Calculated properties

La₂NiSiI₂ in P3m1 by r²SCAN+rVV10 shifted to the HSE06 gap -> calculated absorption onset relative to the band gap 0.31 eV, photon energy hν at the 10 per micron onset of direct absorption 1.09 eV, direct contribution to the absorption coefficient at 589 nm 31 per μm, ideal PCE at 0.5 μm absorber thickness (direct transitions only) 12.0 %
Ca2PaP3 in C2/m by r²SCAN shifted to the HSE06 gap -> calculated absorption onset relative to the band gap 0.33 eV, photon energy hν at the 10 per micron onset of direct absorption 1.90 eV, direct contribution to the absorption coefficient at 589 nm 30 per μm, ideal PCE at 0.5 μm absorber thickness (direct transitions only) 22.3 %
Fr₂AmCl₈ in C2/m by r²SCAN+rVV10 shifted to the HSE06 gap -> calculated absorption onset relative to the band gap 0.04 eV, photon energy hν at the 10 per micron onset of direct absorption 3.32 eV, direct contribution to the absorption coefficient at 589 nm 0.00 per μm, ideal PCE at 0.5 μm absorber thickness (direct transitions only) 16.1 %
SrCuAlS₃ in P2₁/m by r²SCAN shifted to the HSE06 gap -> calculated absorption onset relative to the band gap 0.17 eV, photon energy hν at the 10 per micron onset of direct absorption 3.78 eV, direct contribution to the absorption coefficient at 589 nm 0.00 per μm, ideal PCE at 0.5 μm absorber thickness (direct transitions only) 11.4 %
Ba2InSe4 in P-1 by r²SCAN+rVV10 shifted to the HSE06 gap -> calculated absorption onset relative to the band gap 0.34 eV, photon energy hν at the 10 per micron onset of direct absorption 3.41 eV, direct contribution to the absorption coefficient at 589 nm 0.91 per μm, ideal PCE at 0.5 μm absorber thickness (direct transitions only) 15.1 %
Cs2SrUSe4 in P2/m by r²SCAN+rVV10 shifted to the HSE06 gap -> calculated absorption onset relative to the band gap 0.58 eV, photon energy hν at the 10 per micron onset of direct absorption 3.32 eV, direct contribution to the absorption coefficient at 589 nm 0.00 per μm, ideal PCE at 0.5 μm absorber thickness (direct transitions only) 4.3 %
Y2CrN4 in P21/m by r²SCAN shifted to the HSE06 gap -> calculated absorption onset relative to the band gap 0.57 eV, photon energy hν at the 10 per micron onset of direct absorption 3.06 eV, direct contribution to the absorption coefficient at 589 nm 0.00 per μm, ideal PCE at 0.5 μm absorber thickness (direct transitions only) 7.7 %
Sc₂PaMoO₈ in Cmmm by r²SCAN shifted to the HSE06 gap -> calculated absorption onset relative to the band gap 0.25 eV, photon energy hν at the 10 per micron onset of direct absorption 3.76 eV, direct contribution to the absorption coefficient at 589 nm 0.00 per μm, ideal PCE at 0.5 μm absorber thickness (direct transitions only) 11.1 %
Rb₂Bi₂NpS₆ in C2/m by r²SCAN+rVV10 shifted to the HSE06 gap -> calculated absorption onset relative to the band gap 0.49 eV, photon energy hν at the 10 per micron onset of direct absorption 3.69 eV, direct contribution to the absorption coefficient at 589 nm 0.00 per μm, ideal PCE at 0.5 μm absorber thickness (direct transitions only) 6.6 %
Cs4HoY3Se8 in R-3m by r²SCAN+rVV10 shifted to the HSE06 gap (remark: 4f levels left out) -> calculated absorption onset relative to the band gap 0.72 eV, photon energy hν at the 10 per micron onset of direct absorption 3.43 eV, direct contribution to the absorption coefficient at 589 nm 0.00 per μm, ideal PCE at 0.5 μm absorber thickness (direct transitions only) 1.6 %
ordered Na₀.₅Li₁.₅PaSe₃ in C2/m by r²SCAN shifted to the HSE06 gap -> calculated absorption onset relative to the band gap 0.07 eV, photon energy hν at the 10 per micron onset of direct absorption 3.98 eV, direct contribution to the absorption coefficient at 589 nm 2.8 per μm, ideal PCE at 0.5 μm absorber thickness (direct transitions only) 19.2 %
C10H8N4O2 in P-1 by r²SCAN+rVV10 shifted to the HSE06 gap -> calculated absorption onset relative to the band gap 0.00 eV, photon energy hν at the 10 per micron onset of direct absorption 2.95 eV, direct contribution to the absorption coefficient at 589 nm 0.00 per μm, ideal PCE at 0.5 μm absorber thickness (direct transitions only) 3.9 %